DFT results

PBEsol run on PdAuSnBi (space group P3m1), (11-20) surface, 4.3 Å film finished: surface energy = 0.70 J/m^2
HSE06 run on (10-10) AsBiLa2 surface (space group R-3m), 7.7 Å film (remark: doubtful: it includes the strain energy of another functional's geometry) finished: surface energy = 1.11 J/m^2
PBEsol run on (001) BaPdSn surface (space group P2_13), 14.2 Å film finished: surface energy = 0.78 J/m^2
HSE06 run on (100) Ge4Mo3Zr2 surface (space group P2_1/c), 12.8 Å film (remark: doubtful: it includes the strain energy of another functional's geometry) finished: surface energy = 1.70 J/m^2
r2SCAN run on (10-11) strontia surface (space group P6_3/mmc), 14.9 Å film finished: surface energy = 1.05 J/m^2
PBEsol run on (100) InPt2U2 surface (space group P4_2/mnm), 7.4 Å film finished: surface energy = 1.77 J/m^2
PET-OMAD-S (machine-learned potential) run on (001) Ag6Pt5 surface (space group C2/m), 13.3 Å film finished: surface energy = 1.38 J/m^2
HISS run on (11-20) MoN2Zn surface (space group P6_3/mmc), 5.8 Å film (remark: doubtful: it includes the strain energy of another functional's geometry) finished: surface energy = 2.75 J/m^2
r2SCAN run on (110) In5Mg4Zn surface (space group P4/mmm), 4.5 Å film finished: surface energy = 0.64 J/m^2
PBEsol run on (100) BaCuSn surface (space group P4/nmm), 4.7 Å film finished: surface energy = 0.66 J/m^2
GAM run on (110) CuPd3Zn surface (space group Cmcm), 7.9 Å film (remark: doubtful: it includes the strain energy of another functional's geometry) finished: surface energy = 1.34 J/m^2
r2SCAN run on (10-10) AuIn3Ni2Y3 surface (space group P-62m), 6.5 Å film finished: surface energy = 1.42 J/m^2